Calculated properties

When MnFe2Co3 (space group #123) is calculated with MEAM (force field), the Hill-averaged shear modulus GH is 66.75 GPa, the Hill-averaged Young's modulus is 180.2 GPa, the C11 is 225.8 GPa, the C12 is 192.1 GPa, the C13 is 181.0 GPa and the C33 is 244.0 GPa.
When Hf3Te2SH3Br3 (space group #8) is calculated with MACE-MPA-0+D3(BJ) (machine-learned potential), the Hill-averaged shear modulus GH is 29.09 GPa, the Hill-averaged Young's modulus is 70.99 GPa, the ω_max(Γ) of the simulation cell is 1166 1/cm, the ΔH_mix relative to HfSHBr (R3m) and HfTeHBr (R3m) is 4.553 meV atom⁻¹ and the Voigt-Reuss-Hill Poisson ratio ν_VRH is 0.220.
When PdPtZn10 (space group #12) is calculated with PET-OMAD-S (machine-learned potential), the Hill-averaged shear modulus GH is 41.57 GPa, the Hill-averaged Young's modulus is 111.7 GPa, the ω_max(Γ) of the simulation cell is 221.3 1/cm, the ΔH_mix relative to PdZn5 (Cmmm) and PtZn5 (Cmmm) is -1.329 meV atom⁻¹, the Voigt-Reuss-Hill Poisson ratio ν_VRH is 0.343 and the longitudinal sound velocity vl (polycrystalline) is 4.257 km s⁻¹.
When Ca2AlF8 (space group C2/m) is calculated with SevenNet-0 (machine-learned potential), the Hill-averaged shear modulus GH is 12.66 GPa, the Hill-averaged Young's modulus is 35.62 GPa, the Voigt-Reuss-Hill Poisson ratio ν_VRH is 0.407, the longitudinal sound velocity vl (polycrystalline) is 5.223 km s⁻¹, the transverse elastic wave velocity in the polycrystal is 2.067 km s⁻¹ and the elastic Debye temperature θD is 295.0 K.
When InGa2AlSb4 (space group P-42m) is calculated with PET-MAD-S 1.6 (machine-learned potential), the Hill-averaged shear modulus GH is 24.67 GPa, the Hill-averaged Young's modulus is 62.88 GPa, the C11 is 68.08 GPa, the C12 is 35.02 GPa, the C13 is 35.51 GPa and the C33 is 70.25 GPa.
We ran PET-MAD-S 1.6+D3(BJ) (machine-learned potential) on ScGaAl2N4 (space group #111) and found that its Hill-averaged shear modulus GH is 88.53 GPa, its Hill-averaged Young's modulus is 228.9 GPa, its C11 is 250.6 GPa, its C12 is 147.9 GPa, its C13 is 150.5 GPa and its C33 is 261.5 GPa.
When ZrAuLi (space group I4mm) is calculated with PBEsol, the Hill-averaged shear modulus GH is 19.55 GPa, the Hill-averaged Young's modulus is 54.94 GPa, the C11 is 96.33 GPa, the C12 is 94.52 GPa, the C13 is 87.21 GPa and the C33 is 157.2 GPa.
When KGaGeSeS3 (space group #1) is calculated with PET-OMAD-S+D3(BJ) (machine-learned potential), the Hill-averaged shear modulus GH is 11.39 GPa, the Hill-averaged Young's modulus is 29.56 GPa, the ω_max(Γ) of the simulation cell is 389.8 1/cm, the ΔH_mix relative to KGaGeS4 (I-4) and KGaGeSe4 (I-4) is 2.511 meV atom⁻¹, the Voigt-Reuss-Hill Poisson ratio ν_VRH is 0.298 and the longitudinal sound velocity vl (polycrystalline) is 3.391 km s⁻¹.
When Mg2TiZn6 (space group P6/mmm) is calculated with SevenNet-l3i5 (machine-learned potential), the Hill-averaged shear modulus GH is 19.97 GPa, the Hill-averaged Young's modulus is 54.49 GPa, the C11 is 105.3 GPa, the C12 is 62.96 GPa, the C13 is 44.94 GPa and the C33 is 92.43 GPa.
When B4As3P (space group Cm) is calculated with PBEsol, the Hill-averaged shear modulus GH is 136.8 GPa, the Hill-averaged Young's modulus is 313.7 GPa, the ω_max(Γ) of the simulation cell is 738.5 1/cm, the ΔH_mix relative to BP (P63mc) and BAs (P63mc) is 12.74 meV atom⁻¹, the Voigt-Reuss-Hill Poisson ratio ν_VRH is 0.147 and the empirically predicted hardness HV is 20.66 GPa.
We ran MACE-MPA-0 (machine-learned potential) on MgPb2SnSe3S (space group #6) and found that its Hill-averaged shear modulus GH is 13.96 GPa, its Hill-averaged Young's modulus is 37.13 GPa, its ω_max(Γ) of the simulation cell is 203.2 1/cm, its ΔH_mix relative to MgPb2SnS4 (P2/m) and MgPb2SnSe4 (P2/m) is 1.528 meV atom⁻¹, its Voigt-Reuss-Hill Poisson ratio ν_VRH is 0.330 and its longitudinal sound velocity vl (polycrystalline) is 2.938 km s⁻¹.
We ran EAM (force field) on MoPt2Ag (space group #123) and found that its Hill-averaged shear modulus GH is 40.60 GPa, its Hill-averaged Young's modulus is 112.1 GPa, its C11 is 257.3 GPa, its C12 is 101.4 GPa, its C13 is 133.8 GPa and its C33 is 171.6 GPa.
When CdGeTeO6 (space group #149) is calculated with BEEF-vdW, the Hill-averaged shear modulus GH is 50.74 GPa, the Hill-averaged Young's modulus is 132.2 GPa, the C11 is 255.1 GPa, the C12 is 116.1 GPa and the C13 is 55.41 GPa.
When Li2SiS3 (space group #9) is calculated with PBEsol, the Hill-averaged shear modulus GH is 15.91 GPa, the Hill-averaged Young's modulus is 41.81 GPa, the ω_max(Γ) of the simulation cell is 586.5 1/cm, the Voigt-Reuss-Hill Poisson ratio ν_VRH is 0.314, the longitudinal sound velocity vl (polycrystalline) is 5.419 km s⁻¹ and the transverse elastic wave velocity in the polycrystal is 2.821 km s⁻¹.
When Sr3CaSiGeO8 (space group #5) is calculated with rigid-ion Morse (force field), the Hill-averaged shear modulus GH is 27.54 GPa, the Hill-averaged Young's modulus is 73.00 GPa, the ω_max(Γ) of the simulation cell is 889.8 1/cm, the ΔH_mix relative to Sr4SiGeO8 (F222) and Ca4SiGeO8 (F222) is 7.408 meV atom⁻¹, the Voigt-Reuss-Hill Poisson ratio ν_VRH is 0.325 and the longitudinal sound velocity vl (polycrystalline) is 5.109 km s⁻¹.
When Y3SbTe2 (space group Immm) is calculated with MACE-MPA-0 (machine-learned potential), the Hill-averaged shear modulus GH is 26.85 GPa, the Hill-averaged Young's modulus is 69.63 GPa, the Voigt-Reuss-Hill Poisson ratio ν_VRH is 0.297, the longitudinal sound velocity vl (polycrystalline) is 3.934 km s⁻¹, the transverse elastic wave velocity in the polycrystal is 2.115 km s⁻¹ and the elastic Debye temperature θD is 227.1 K.
When chalcopyrite CuBSe2 (space group I-42d) is calculated with PBEsol, the Hill-averaged shear modulus GH is 52.42 GPa, the Hill-averaged Young's modulus is 134.1 GPa, the C11 is 152.5 GPa, the C12 is 77.34 GPa, the C13 is 78.07 GPa and the C33 is 139.7 GPa.
When AgCu2Al (space group I-4m2) is calculated with EAM (force field), the Hill-averaged shear modulus GH is 31.75 GPa, the Hill-averaged Young's modulus is 87.49 GPa, the C11 is 141.3 GPa, the C12 is 111.5 GPa, the C13 is 107.1 GPa and the C33 is 139.8 GPa.
When In2Al5P3As4 (space group R3m) is calculated with SevenNet-0 (machine-learned potential), the Hill-averaged shear modulus GH is 27.11 GPa, the Hill-averaged Young's modulus is 71.36 GPa, the C11 is 111.7 GPa, the C12 is 47.94 GPa, the C13 is 39.39 GPa and the C33 is 106.7 GPa.
We ran MACE-MPA-0 (machine-learned potential) on Pb3Si5 (space group #160) and found that its Hill-averaged shear modulus GH is 20.97 GPa, its Hill-averaged Young's modulus is 56.28 GPa, its C11 is 85.82 GPa, its C12 is 43.17 GPa, its C13 is 44.23 GPa and its C33 is 101.6 GPa.
When SnGeSi2O8 (space group Cmmm) is calculated with PET-OMAD-S (machine-learned potential), the Hill-averaged shear modulus GH is 142.9 GPa, the Hill-averaged Young's modulus is 359.1 GPa, the Voigt-Reuss-Hill Poisson ratio ν_VRH is 0.256, the longitudinal sound velocity vl (polycrystalline) is 8.820 km s⁻¹, the transverse elastic wave velocity in the polycrystal is 5.050 km s⁻¹ and the elastic Debye temperature θD is 795.1 K.
When Sc3MgAg2 (space group #123) is calculated with PET-MAD-S 1.6 (machine-learned potential), the Hill-averaged shear modulus GH is 30.13 GPa, the Hill-averaged Young's modulus is 78.04 GPa, the C11 is 88.27 GPa, the C12 is 56.23 GPa, the C13 is 51.22 GPa and the C33 is 79.49 GPa.
When Sr2MgBi2 (space group Cmc21) is calculated with PBEsol, the Hill-averaged shear modulus GH is 17.02 GPa, the Hill-averaged Young's modulus is 42.67 GPa, the Voigt-Reuss-Hill Poisson ratio ν_VRH is 0.253, the longitudinal sound velocity vl (polycrystalline) is 2.949 km s⁻¹ and the transverse elastic wave velocity in the polycrystal is 1.695 km s⁻¹.
We ran SevenNet-0 (machine-learned potential) on YTiB4 (space group #71) and found that its Hill-averaged shear modulus GH is 123.8 GPa, its Hill-averaged Young's modulus is 303.6 GPa, its Voigt-Reuss-Hill Poisson ratio ν_VRH is 0.226, its longitudinal sound velocity vl (polycrystalline) is 8.455 km s⁻¹, its transverse elastic wave velocity in the polycrystal is 5.032 km s⁻¹ and its elastic Debye temperature θD is 765.1 K.
We ran MACE-MPA-0 (machine-learned potential) on Ti2Pt3Ga (space group #123) and found that its Hill-averaged shear modulus GH is 42.21 GPa, its Hill-averaged Young's modulus is 117.0 GPa, its C11 is 202.5 GPa, its C12 is 183.9 GPa, its C13 is 118.8 GPa and its C33 is 301.9 GPa.
We ran MACE-MPA-0 (machine-learned potential) on Zr6ScGa2N3 (space group #12) and found that its Hill-averaged shear modulus GH is 51.29 GPa, its Hill-averaged Young's modulus is 133.4 GPa, its Voigt-Reuss-Hill Poisson ratio ν_VRH is 0.301, its longitudinal sound velocity vl (polycrystalline) is 5.309 km s⁻¹, its transverse elastic wave velocity in the polycrystal is 2.834 km s⁻¹ and its elastic Debye temperature θD is 368.2 K.
When CuIn3P2Se2 (space group #115) is calculated with PBEsol, the Hill-averaged shear modulus GH is 26.54 GPa, the Hill-averaged Young's modulus is 70.02 GPa, the C11 is 108.0 GPa, the C12 is 33.75 GPa, the C13 is 53.16 GPa and the C33 is 85.53 GPa.
We ran MACE-MPA-0 (machine-learned potential) on TiNi2Ge (space group #194) and found that its Hill-averaged shear modulus GH is 78.10 GPa, its Hill-averaged Young's modulus is 203.5 GPa, its C11 is 298.6 GPa, its C12 is 131.9 GPa, its C13 is 93.24 GPa and its C33 is 314.1 GPa.
We ran BEEF-vdW on Ba3Au2Zn2As4 (space group #164) and found that its Hill-averaged shear modulus GH is 27.30 GPa, its Hill-averaged Young's modulus is 68.48 GPa, its C11 is 90.52 GPa, its C12 is 33.16 GPa, its C13 is 24.23 GPa and its C33 is 76.78 GPa.
We ran PET-OMat-S (machine-learned potential) on In3GaSb4 (space group #166) and found that its Hill-averaged shear modulus GH is 9.57 GPa, its Hill-averaged Young's modulus is 26.89 GPa, its C11 is 61.72 GPa, its C12 is 31.73 GPa, its C13 is 48.07 GPa and its C33 is 58.38 GPa.
We ran PET-OMAD-S (machine-learned potential) on B2 MgTl (space group Pm-3m) and found that its Hill-averaged shear modulus GH is 10.45 GPa, its Hill-averaged Young's modulus is 28.74 GPa, its C11 is 52.99 GPa, its C12 is 30.88 GPa, its C44 is 10.07 GPa and its Voigt-Reuss-Hill Poisson ratio ν_VRH is 0.375.
When Rb3LuBr6 (space group R-3) is calculated with SevenNet-0 (machine-learned potential), the Hill-averaged shear modulus GH is 3.22 GPa, the Hill-averaged Young's modulus is 8.91 GPa, the C11 is 18.21 GPa, the C12 is 10.83 GPa, the C13 is 7.81 GPa and the C33 is 23.24 GPa.